Relaxed structures from a DFT study of these cases:
- the reaction Hf* + F* + CH3OH(g) → Hf(OCH3)* + HF(g) at the added Hf atom (originally bonded to 6 F) on HfF4(100) with one added HfF4 unit
- the reaction Hf(OCH3)* + 3 F* → HfF3(OCH3)(g) at the added Hf atom (originally bonded to 6 F) on HfF4(100) with one added HfF4 unit
- the reaction Hf* + 4 F* → HfF4(g) at the added Hf atom (originally bonded to 6 F) on HfF4(100) with one added HfF4 unit
- the reaction Hf* + 4 F* + CH3OH(g) → HfF3(OCH3)(g) + HF(g) at the added Hf atom (originally bonded to 6 F) on HfF4(100) with one added HfF4 unit
- the etch reaction HfF4(s) + CH3OH(g) → HfF3(OCH3)(g) + HF(g) of bulk HfF4 (C2/c)
- the reaction Hf* + F* + Si(CH3)3(OCH3)(g) → Hf(OCH3)* + SiF(CH3)3(g) at the added Hf atom (originally bonded to 6 F) on HfF4(100) with one added HfF4 unit
- the reaction Hf* + 4 F* + Si(CH3)3(OCH3)(g) → HfF3(OCH3)(g) + SiF(CH3)3(g) at the added Hf atom (originally bonded to 6 F) on HfF4(100) with one added HfF4 unit
- the added Hf atom (originally bonded to 6 F) carrying 1 OCH3 (the surface has 1 F fewer) on HfF4(100) with one added HfF4 unit

They can include metastable forms and reference structures, such as a clean host or a free molecule. Learned potentials proposed many of the starting structures, and made any amorphous part.

A slab (CF131H3Hf33O), relaxed in r2SCAN+rVV10 with the first 54 atoms held:
169
Lattice="12.5099 0 0 -3.1301 12.1119 0 0 0 35" pbc="T T F"
F 6.862 3.337 6
F -0.847 4.198 6.009
F -0.958 9.393 6
F 3.844 10.254 6.009
F 12.185 1.041 6.611
F 3.534 3.062 6.595
F 4.365 7.097 6.611
F 8.224 9.118 6.595
F 9.27 5.714 6.898
F 1.45 11.769 6.898
F 7.005 0.626 7.086
F -0.815 6.682 7.086
F 9.272 3.13 7.294
F 1.452 9.186 7.294
Hf 7.364 2.529 7.61
Hf 10.753 4.718 7.566
Hf -0.456 8.585 7.61
Hf 2.933 10.774 7.566
F 1.586 2.205 8.095
F 6.276 8.261 8.095
F 4.196 5.037 8.199
F 8.885 11.093 8.199
F 5.468 2.561 8.308
F 10.158 8.617 8.308
F 11.482 2.902 8.389
F 3.661 8.958 8.389
Hf -0.117 1.059 8.47
Hf 3.429 3.119 8.461
Hf 4.573 7.115 8.47
Hf 8.118 9.175 8.461
F 7.421 4.031 8.985
F -0.319 5.206 9.028
F -0.399 10.087 8.985
F 4.371 11.262 9.028
F 1.973 4.347 9.243
F 6.662 10.404 9.243
F 10.512 0.708 9.254
F 3.602 1.217 9.28
F 8.157 1.512 9.276
F 6.129 6.044 9.302
F 2.691 6.764 9.254
F 8.292 7.274 9.28
F 0.337 7.568 9.277
F -1.691 12.1 9.302
F 9.638 5.04 9.384
F 1.818 11.096 9.384
F 0.243 1.979 10.409
F 4.248 3.604 10.396
Hf 7.881 5.522 10.368
Hf 1.084 5.927 10.354
F 4.932 8.034 10.409
F 8.938 9.661 10.396
Hf 0.06 11.578 10.368
Hf 5.774 11.983 10.354
F 7.173 0.334 11.419
F 6.291 4.59 11.421
F 2.769 5.385 11.432
F -0.667 6.397 11.399
F 0.864 9.91 11.369
F 5.278 10.254 11.449
F -1.517 10.652 11.421
F 7.438 11.435 11.423
F 4.66 0.385 11.506
F 2.287 0.936 11.504
F 9.457 1.517 11.52
F 8.685 3.913 11.461
F 0.605 4.204 11.472
F 9.35 6.428 11.521
F 6.974 6.97 11.522
F 1.626 7.548 11.537
F -0.027 0.386 12.267
Hf 0.912 2.27 12.333
Hf 4.388 4.418 12.319
F 4.694 6.429 12.331
Hf 5.605 8.326 12.334
F 7.472 9.125 12.349
Hf 9.068 10.481 12.298
F 2.797 3.074 12.392
F 5.203 2.57 12.73
F 3.613 8.59 12.742
F 9.861 8.627 12.735
F 11.439 2.581 12.777
F 2.599 10.794 12.931
Hf 5.98 0.699 13.123
F 7.567 2.049 13.136
Hf 9.425 2.866 13.132
Hf 10.654 6.776 13.131
F -0.266 8.161 13.148
Hf 1.614 8.955 13.073
F 10.338 4.76 13.154
F -0.112 5.772 13.792
F 0.322 10.406 13.761
F 8.038 4.22 13.942
F 5.655 4.76 13.95
F 5.595 9.679 13.93
F -2.171 10.841 13.907
F 4.089 0.564 13.985
F 9.733 0.944 14.015
F 1.541 1.141 13.963
F 0.975 3.571 14.004
F 3.153 4.917 14.026
F 8.674 6.604 13.987
F 6.266 7.275 14.044
F 7.866 10.928 13.964
F 4.459 11.824 14.018
F 1.915 7.144 14.094
F 2.416 9.454 15.018
Hf -0.657 11.707 15.025
F 6.142 1.406 15.103
F 10.022 3.148 15.076
Hf 1.394 5.316 15.062
Hf 7.154 5.685 15.084
F -1.743 7.349 15.059
Hf 6.161 11.3 15.104
F -0.906 9.727 15.724
F 2.818 1.391 16.019
F -0.286 4.392 16.027
F 6.978 9.684 16.071
F 6.728 3.847 16.166
F 8.831 5.152 16.188
F 5.397 6.008 16.185
F 0.42 6.73 16.158
F 4.503 10.437 16.187
F 1.051 11.313 16.181
F 8.428 0.727 16.267
F 2.137 3.896 16.426
F 2.806 6.301 16.36
F 7.531 7.224 16.432
F -2.179 11.876 16.4
F 7.648 12.046 16.372
Hf 2.58 10.193 16.942
Hf 6.97 1.976 16.994
Hf 10.442 4.099 16.985
F 1.112 8.827 17.038
F 11.333 2.2 17.073
F 4.934 2.334 17.141
Hf -0.924 8.076 17.072
F 9.596 8.482 17.199
F 10.756 6.104 17.287
F 6.257 0.007 17.404
F 8.755 2.93 17.394
F 3.611 8.51 17.581
Hf 3.028 2.569 17.762
Hf 4.178 6.522 17.819
Hf 12.107 0.459 17.912
F 1.067 1.957 17.945
Hf 7.584 8.732 17.91
F 4.061 4.511 17.954
F -0.916 9.918 18.13
F 8.588 10.552 18.168
F 3.356 0.632 18.312
F 5.94 7.258 18.371
F 6.128 9.803 18.546
F 10.721 4.017 18.839
F -0.334 7.529 18.779
F 1.689 10.503 18.798
F 6.811 2.106 18.869
F 10.944 0.806 19.336
F -2.066 11.951 19.314
F 3.333 6.544 19.491
F 8.267 7.983 19.494
F 2.889 2.916 19.61
Hf -0.179 11.122 19.692
F -0.695 9.734 20.858
O 3.695 0.142 20.984
H 5.257 1.408 21.383
C 4.323 1.066 21.836
H 3.668 1.924 21.988
H 4.537 0.594 22.797

A slab (CF131H3Hf33O), relaxed in r2SCAN+rVV10 with the first 54 atoms held:
169
Lattice="12.5099 0 0 -3.1301 12.1119 0 0 0 35" pbc="T T F"
F 6.862 3.337 6
F -0.847 4.198 6.009
F -0.958 9.393 6
F 3.844 10.254 6.009
F 12.185 1.041 6.611
F 3.534 3.062 6.595
F 4.365 7.097 6.611
F 8.224 9.118 6.595
F 9.27 5.714 6.898
F 1.45 11.769 6.898
F 7.005 0.626 7.086
F -0.815 6.682 7.086
F 9.272 3.13 7.294
F 1.452 9.186 7.294
Hf 7.364 2.529 7.61
Hf 10.753 4.718 7.566
Hf -0.456 8.585 7.61
Hf 2.933 10.774 7.566
F 1.586 2.205 8.095
F 6.276 8.261 8.095
F 4.196 5.037 8.199
F 8.885 11.093 8.199
F 5.468 2.561 8.308
F 10.158 8.617 8.308
F 11.482 2.902 8.389
F 3.661 8.958 8.389
Hf -0.117 1.059 8.47
Hf 3.429 3.119 8.461
Hf 4.573 7.115 8.47
Hf 8.118 9.175 8.461
F 7.421 4.031 8.985
F -0.319 5.206 9.028
F -0.399 10.087 8.985
F 4.371 11.262 9.028
F 1.973 4.347 9.243
F 6.662 10.404 9.243
F 10.512 0.708 9.254
F 3.602 1.217 9.28
F 8.157 1.512 9.276
F 6.129 6.044 9.302
F 2.691 6.764 9.254
F 8.292 7.274 9.28
F 0.337 7.568 9.277
F -1.691 12.1 9.302
F 9.638 5.04 9.384
F 1.818 11.096 9.384
F 0.243 1.979 10.409
F 4.248 3.604 10.396
Hf 7.881 5.522 10.368
Hf 1.084 5.927 10.354
F 4.932 8.034 10.409
F 8.938 9.661 10.396
Hf 0.06 11.578 10.368
Hf 5.774 11.983 10.354
F 7.172 0.314 11.417
F 6.292 4.589 11.419
F 2.771 5.388 11.431
F -0.667 6.4 11.398
F 0.855 9.906 11.366
F 5.284 10.251 11.449
F -1.523 10.658 11.425
F 7.442 11.437 11.423
F 4.648 0.389 11.52
F 2.283 0.938 11.499
F 9.468 1.52 11.509
F 8.687 3.922 11.468
F 0.604 4.205 11.473
F 9.356 6.432 11.512
F 6.975 6.972 11.521
F 1.622 7.546 11.543
F -0.028 0.391 12.287
Hf 0.914 2.268 12.332
Hf 4.39 4.419 12.316
F 4.697 6.43 12.332
Hf 5.604 8.328 12.334
Hf 9.064 10.482 12.303
F 2.794 3.078 12.385
F 7.472 9.126 12.357
F 5.192 2.571 12.726
F 3.612 8.587 12.745
F 9.862 8.627 12.741
F 11.439 2.583 12.777
F 2.601 10.794 12.908
Hf 5.98 0.705 13.122
F 7.569 2.044 13.073
Hf 9.425 2.861 13.131
Hf 10.654 6.773 13.124
Hf 1.614 8.961 13.076
F 10.329 4.76 13.163
F -0.265 8.159 13.167
F 0.31 10.422 13.744
F -0.109 5.764 13.784
F 5.664 4.763 13.947
F 5.581 9.695 13.93
F -2.184 10.845 13.914
F 4.134 0.549 14.049
F 9.704 0.931 14.005
F 1.582 1.141 13.962
F 0.977 3.563 14.003
F 8.032 4.182 13.976
F 3.159 4.914 14.022
F 8.659 6.591 13.958
F 6.269 7.289 14.043
F 7.854 10.929 13.972
F 1.92 7.143 14.098
F 4.411 11.832 14.076
F 2.393 9.479 15.007
Hf -0.662 11.693 15.035
F 6.172 1.54 15.061
F 10.043 3.128 15.073
Hf 1.401 5.311 15.052
Hf 7.158 5.693 15.08
F -1.763 7.316 15.061
Hf 6.148 11.297 15.12
F -0.927 9.689 15.696
F -0.27 4.381 16.031
F 2.818 1.349 16.077
F 0.414 6.719 16.147
F 6.979 9.675 16.08
F 6.718 3.922 16.227
F 8.866 5.163 16.153
F 5.385 6.058 16.154
F 4.527 10.44 16.231
F 0.976 11.27 16.249
F 8.434 0.752 16.269
F 2.154 3.878 16.403
F 2.792 6.275 16.372
F 7.553 7.217 16.437
F -2.195 11.844 16.399
F 7.636 12.038 16.385
Hf 6.969 2.008 16.97
Hf 10.45 4.097 16.977
F 1.109 8.806 17.027
Hf 2.571 10.192 16.964
F 11.324 2.189 17.078
Hf -0.917 8.059 17.052
F 4.934 2.367 17.157
F 9.609 8.489 17.211
F 6.206 0.054 17.259
F 10.77 6.099 17.298
F 8.749 2.959 17.389
F 3.626 8.487 17.521
Hf 3.022 2.596 17.78
Hf 4.187 6.525 17.81
Hf 12.107 0.455 17.911
F 1.066 1.938 17.924
Hf 7.593 8.724 17.914
F 4.073 4.524 17.963
F -0.865 9.938 18.096
F 8.588 10.548 18.181
F 3.401 0.704 18.444
F 5.953 7.255 18.366
F 6.137 9.792 18.577
F 10.726 4.011 18.831
F -0.364 7.563 18.789
F 6.846 2.002 18.853
O 1.791 10.48 18.884
H 3.883 10.475 19.166
F -2.033 11.935 19.291
F 10.97 0.799 19.356
F 3.346 6.609 19.486
F 8.278 7.969 19.494
F 2.757 3.037 19.588
C 2.96 10.707 19.726
Hf -0.152 11.091 19.652
H 2.999 11.746 20.044
H 2.921 10.028 20.576
F -0.69 9.777 20.879
F 3.837 0.026 20.982

A slab (CF131H3Hf33O), relaxed in r2SCAN+rVV10 with the first 54 atoms held:
169
Lattice="12.5099 0 0 -3.1301 12.1119 0 0 0 35" pbc="T T F"
F 6.862 3.337 6
F -0.847 4.198 6.009
F -0.958 9.393 6
F 3.844 10.254 6.009
F 12.185 1.041 6.611
F 3.534 3.062 6.595
F 4.365 7.097 6.611
F 8.224 9.118 6.595
F 9.27 5.714 6.898
F 1.45 11.769 6.898
F 7.005 0.626 7.086
F -0.815 6.682 7.086
F 9.272 3.13 7.294
F 1.452 9.186 7.294
Hf 7.364 2.529 7.61
Hf 10.753 4.718 7.566
Hf -0.456 8.585 7.61
Hf 2.933 10.774 7.566
F 1.586 2.205 8.095
F 6.276 8.261 8.095
F 4.196 5.037 8.199
F 8.885 11.093 8.199
F 5.468 2.561 8.308
F 10.158 8.617 8.308
F 11.482 2.902 8.389
F 3.661 8.958 8.389
Hf -0.117 1.059 8.47
Hf 3.429 3.119 8.461
Hf 4.573 7.115 8.47
Hf 8.118 9.175 8.461
F 7.421 4.031 8.985
F -0.319 5.206 9.028
F -0.399 10.087 8.985
F 4.371 11.262 9.028
F 1.973 4.347 9.243
F 6.662 10.404 9.243
F 10.512 0.708 9.254
F 3.602 1.217 9.28
F 8.157 1.512 9.276
F 6.129 6.044 9.302
F 2.691 6.764 9.254
F 8.292 7.274 9.28
F 0.337 7.568 9.277
F -1.691 12.1 9.302
F 9.638 5.04 9.384
F 1.818 11.096 9.384
F 0.243 1.979 10.409
F 4.248 3.604 10.396
Hf 7.881 5.522 10.368
Hf 1.084 5.927 10.354
F 4.932 8.034 10.409
F 8.938 9.661 10.396
Hf 0.06 11.578 10.368
Hf 5.774 11.983 10.354
F 6.286 4.598 11.419
F 2.771 5.404 11.444
F -0.679 6.39 11.383
F 5.293 10.248 11.436
F -1.529 10.645 11.384
F 7.443 11.443 11.438
F 7.186 0.309 11.456
F 4.694 0.395 11.474
F 2.296 0.93 11.504
F 9.454 1.534 11.498
F 8.668 3.916 11.467
F 0.613 4.207 11.476
F 9.35 6.431 11.513
F 6.977 6.975 11.518
F 1.605 7.577 11.509
F 0.834 9.958 11.456
F -0.017 0.388 12.286
Hf 0.922 2.255 12.345
Hf 4.388 4.422 12.313
Hf 5.612 8.33 12.323
Hf 9.094 10.484 12.309
F 2.795 3.083 12.374
F 4.694 6.437 12.351
F 7.482 9.134 12.365
F 5.197 2.579 12.734
F 3.611 8.623 12.682
F 9.865 8.621 12.745
F 11.439 2.584 12.766
F 2.541 10.796 13.015
Hf 5.937 0.701 13.14
Hf 9.419 2.855 13.115
F 10.319 4.754 13.148
Hf 10.653 6.767 13.116
F -0.262 8.127 13.143
Hf 1.618 8.937 13.101
F 7.562 2.029 13.154
F -0.119 5.751 13.756
F 3.987 0.533 13.88
F 5.673 4.765 13.943
F 5.591 9.693 13.906
F -2.052 10.842 13.855
F 9.739 0.912 13.96
F 1.575 1.169 13.98
F 0.977 3.575 14.004
F 8.039 4.185 13.978
F 8.663 6.585 13.966
F 1.975 7.065 13.986
F 6.28 7.29 14.039
F 0.353 10.243 14.04
F 7.92 10.936 13.994
F 4.407 11.816 14.049
F 3.187 4.868 14.05
F 10.062 3.124 15.049
Hf 1.407 5.323 15.012
F 2.57 9.268 15.033
F 6.05 1.463 15.106
Hf 7.156 5.688 15.071
F -1.77 7.327 15.064
Hf 6.161 11.305 15.063
Hf -0.654 11.733 15.156
F -1.134 9.749 15.919
F 1.428 11.43 15.876
F 2.901 1.501 16.043
F -0.272 4.476 16.015
F 0.453 6.858 15.982
F 7.022 9.669 16.013
F -2.505 12.103 16.047
F 8.368 0.783 16.138
F 5.383 6.079 16.142
F 6.688 3.883 16.221
F 8.851 5.148 16.169
F 4.584 10.406 16.197
F 2.118 3.934 16.424
F 2.777 6.314 16.367
F 7.549 7.207 16.43
F 7.47 12.073 16.45
Hf 10.454 4.082 16.944
Hf 2.648 10.222 16.857
Hf 6.967 1.986 16.991
F 11.421 2.236 16.99
F 0.999 9.052 16.969
Hf -0.903 7.993 17.062
F 4.936 2.234 17.316
F 8.784 2.911 17.329
F 10.778 6.08 17.302
F 9.61 8.344 17.303
F -0.47 11.596 17.275
F 3.254 12.102 17.45
F 3.53 8.507 17.634
Hf 12.085 0.465 17.813
Hf 3.016 2.7 17.786
F 4.189 4.516 17.832
Hf 4.185 6.546 17.784
F 1.146 1.839 17.91
Hf 7.594 8.753 17.866
F 8.685 10.539 18.013
F 5.926 7.349 18.318
F 6.191 9.903 18.489
F 0.054 7.272 18.55
F -1.025 9.485 18.659
F 1.685 10.635 18.703
F 10.706 3.975 18.803
F 6.933 2.122 18.874
F 3.447 1.081 19.081
F 10.895 0.818 19.223
Hf -0.231 11.209 19.293
F -2.152 11.91 19.282
F 2.427 3.532 19.376
F 3.479 6.451 19.516
F 8.194 8.11 19.54
O -0.019 10.967 21.133
C 0.114 10.796 22.523
H 1.018 10.224 22.734
H -0.752 10.256 22.907
H 0.179 11.771 23.006

A slab (CF131H3Hf33O), relaxed in r2SCAN+rVV10 with the first 54 atoms held:
169
Lattice="12.5099 0 0 -3.1301 12.1119 0 0 0 35" pbc="T T F"
F 6.862 3.337 6
F -0.847 4.198 6.009
F -0.958 9.393 6
F 3.844 10.254 6.009
F 12.185 1.041 6.611
F 3.534 3.062 6.595
F 4.365 7.097 6.611
F 8.224 9.118 6.595
F 9.27 5.714 6.898
F 1.45 11.769 6.898
F 7.005 0.626 7.086
F -0.815 6.682 7.086
F 9.272 3.13 7.294
F 1.452 9.186 7.294
Hf 7.364 2.529 7.61
Hf 10.753 4.718 7.566
Hf -0.456 8.585 7.61
Hf 2.933 10.774 7.566
F 1.586 2.205 8.095
F 6.276 8.261 8.095
F 4.196 5.037 8.199
F 8.885 11.093 8.199
F 5.468 2.561 8.308
F 10.158 8.617 8.308
F 11.482 2.902 8.389
F 3.661 8.958 8.389
Hf -0.117 1.059 8.47
Hf 3.429 3.119 8.461
Hf 4.573 7.115 8.47
Hf 8.118 9.175 8.461
F 7.421 4.031 8.985
F -0.319 5.206 9.028
F -0.399 10.087 8.985
F 4.371 11.262 9.028
F 1.973 4.347 9.243
F 6.662 10.404 9.243
F 10.512 0.708 9.254
F 3.602 1.217 9.28
F 8.157 1.512 9.276
F 6.129 6.044 9.302
F 2.691 6.764 9.254
F 8.292 7.274 9.28
F 0.337 7.568 9.277
F -1.691 12.1 9.302
F 9.638 5.04 9.384
F 1.818 11.096 9.384
F 0.243 1.979 10.409
F 4.248 3.604 10.396
Hf 7.881 5.522 10.368
Hf 1.084 5.927 10.354
F 4.932 8.034 10.409
F 8.938 9.661 10.396
Hf 0.06 11.578 10.368
Hf 5.774 11.983 10.354
F 7.173 0.324 11.432
F 6.286 4.596 11.423
F 2.779 5.402 11.432
F -0.671 6.352 11.406
F 5.292 10.258 11.448
F -1.538 10.659 11.383
F 7.46 11.458 11.423
F 4.674 0.402 11.49
F 2.289 0.939 11.489
F 9.443 1.522 11.51
F 8.672 3.905 11.455
F 0.621 4.203 11.475
F 9.338 6.417 11.548
F 6.974 6.977 11.513
F 1.633 7.569 11.509
F 0.823 9.963 11.46
F -0.004 0.39 12.341
Hf 0.919 2.268 12.335
Hf 4.387 4.422 12.319
Hf 5.61 8.327 12.328
F 7.471 9.141 12.346
Hf 9.079 10.48 12.299
F 2.793 3.09 12.373
F 4.695 6.44 12.358
F 11.433 2.587 12.749
F 3.615 8.611 12.706
F 9.846 8.613 12.712
F 5.182 2.569 12.755
F -0.261 8.128 13.042
F 2.533 10.793 12.987
Hf 5.959 0.693 13.124
Hf 9.421 2.866 13.12
F 10.331 4.759 13.143
Hf 1.621 8.924 13.103
F 7.561 2.044 13.164
Hf 10.662 6.783 13.151
F -2.055 10.777 13.842
F 4.029 0.469 13.949
F 8.039 4.234 13.939
F 5.657 4.772 13.949
F -0.157 5.759 13.86
F 5.598 9.669 13.926
F 9.75 0.925 13.978
F 1.67 1.204 13.95
F 0.952 3.57 14.004
F 3.158 4.89 14.033
F 6.326 7.277 14.026
F 7.912 10.927 13.989
F 4.437 11.803 13.998
F 8.751 6.604 14.078
F 1.916 7.09 14.061
F 0.335 10.177 14.083
F 2.554 9.357 15.013
F 6.05 1.401 15.084
F 10.046 3.144 15.058
Hf 1.404 5.277 15.081
Hf 7.151 5.688 15.092
F -1.657 7.571 15.052
Hf 6.158 11.303 15.083
Hf -0.69 11.714 15.077
F 0.573 0.069 15.876
F 7.024 9.672 16.036
F 8.358 0.8 16.125
F -0.229 4.356 16.107
F 0.437 6.733 16.101
F 1.142 11.351 16.135
F 6.667 3.854 16.155
F 8.784 5.098 16.217
F 5.394 6.06 16.169
F -1.086 10.012 16.181
F 4.57 10.447 16.205
F 2.784 1.193 16.328
F 2.221 3.822 16.397
F 2.794 6.25 16.39
F 7.563 7.216 16.452
F 7.459 12.059 16.483
F 1.039 8.893 16.936
Hf 2.618 10.205 16.889
Hf 6.926 1.987 16.971
Hf 10.428 4.073 16.975
F 11.311 2.197 17.092
Hf -0.874 8.005 17.136
F 4.874 2.285 17.162
F 10.728 6.094 17.152
F 6.323 0.016 17.385
F 8.743 2.898 17.372
F 9.65 8.413 17.356
F 3.578 8.491 17.564
Hf 12.184 0.438 17.748
Hf 4.183 6.53 17.831
Hf 3.015 2.634 17.902
Hf 7.587 8.748 17.903
F 1.065 2.032 18.011
F 4.139 4.512 17.952
F 8.603 10.554 18.107
F -1.635 11.732 18.145
F 5.944 7.271 18.375
F 6.119 9.824 18.495
F -0.078 7.126 18.614
F 1.716 10.546 18.645
F 6.783 2.168 18.843
F 10.644 4.076 18.836
F -0.828 9.441 18.765
F 3.541 0.889 18.962
F 11.498 0.758 19.47
F 3.341 6.535 19.501
F 2.68 3.292 19.631
F 8.205 8.102 19.564
Hf -0.196 11.135 19.677
O -1.603 11.601 20.812
F 0.938 10.645 21.11
H 9.161 11.386 21.857
C -2.362 11.834 21.975
H 0.653 0.797 22.122
H -1.858 11.397 22.839
